formula & symmetry & case & method & remark & result \\
\hline
Sb2AlP2As & I-4m2 & - & GGA-PBE & - & average volume per atom 27.3 Å^3/atom \\
CoFePdNi5 & P4/mmm & - & AM05 & - & average volume per atom 11.1 Å^3/atom \\
Sn2HgN2 & P4mm, tetragonal & - & GGA-PBEsol & - & ΔHf 0.43 eV per atom \\
H2O & P42nm & +2.4% uniaxial strain along [001] & r²SCAN+D3(BJ) & doubtful & length of lattice vector a 3.318 Å \\
ZrV3O8 & C2/m, monoclinic & -2% uniaxial deformation along [010] & GGA-PBEsol & - & average volume per atom 10.3 Å^3/atom \\
ordered Ba0.5Sr0.5ZrO3 & Amm2, orthorhombic & +1.2% (001) biaxial strain & rigid-ion Morse (force field) & doubtful & average volume per atom 14.8 Å^3/atom \\
ordered CdS0.5Se0.25Te0.25 & I-4m2, tetragonal & - & GGA-PBE & - & average volume per atom 23.6 Å^3/atom \\
VSi5C6 & P-4m2, tetragonal & P = 7.5 GPa & PW91 & - & density of states within about 0.4 eV of the Fermi energy 0.191 states/eV per atom \\
Cd2SSe & R3m & - & GGA-PBEsol & - & length of lattice vector a 4.212 Å; lattice constant c 20.68 Å; density 5.266 g/cm3; mean nearest-neighbor separation 2.553 Å; smallest first-neighbour distance of cadmium 2.524 Å; longest Cd–neighbour distance in the first coordination sphere 2.637 Å \\
tetragonal germanium oxide & - & +1.6% uniaxial deformation along [100] & SevenNet-l3i5 (machine-learned potential) & - & strain energy 1.342 meV/atom; uniaxial stress σ (positive in tension) 2.776 GPa \\
Ni3Al4 & C2/m, monoclinic & - & revPBE & - & computed band gap 0.00 eV \\
In6N5As & Cm, monoclinic & - & r²SCAN & - & density of states within about 0.4 eV of the Fermi energy 0.058 states/eV per atom \\
ordered Ge0.125Si0.875 & Pm, monoclinic & under +3% shear between [010] and [100] & Tersoff (force field) & without LO-TO splitting & highest phonon wavenumber at q = 0 (without LO–TO splitting) 533 cm⁻¹ \\
SnBiSbTe4 & - & sheet & DFT-LDA & - & electron effective mass 0.10 mₑ \\
Cd4MgSe5 & I-4m2 & - & r²SCAN & - & electron effective mass 0.13 mₑ \\
InNO3 & R3m, rhombohedral & - & LAK & - & harmonic average of the effective mass of holes over crystal directions 1.481 mₑ \\
Rb2MnOF4 & Cmcm, orthorhombic & - & r²SCAN & - & largest single-site spin moment (m_max) 2.610 μ_B \\
ordered In0.5Sc0.25Al0.25N & Pm, monoclinic & +3% (100) biaxial strain & GGA-PBEsol & - & computed band gap 0.95 eV \\
PbSi2C3 & P3m1, trigonal & P = 1.5 GPa & GW (G₀W₀@PBE) & - & computed minimum direct band gap 2.085 eV \\
InH3O3 & P6_3/m, hexagonal & - & GGA-PBEsol & - & total (electronic + ionic) dielectric constant 6.6 \\
SnSc2Te4 & - & sheet & PET-OMat-S (machine-learned potential) & without LO-TO splitting & highest phonon wavenumber at q = 0 (without LO–TO splitting) 238 cm⁻¹ \\
C3Si & P-4m2, tetragonal & +1% (001) biaxial strain & PET-OMAD-S (machine-learned potential) & - & strain energy 2.799 meV/atom; average of the two in-plane principal stresses (tension taken as positive) 5.563 GPa \\
CuAlNBr & R3m & - & DFT-LDA & doubtful: it includes the strain energy of another functional's geometry & ΔHf -0.11 eV per atom \\
CaSnO2 & P4mm, tetragonal & - & optB88-vdW & - & harmonic average of the effective mass of holes over crystal directions 1.238 mₑ \\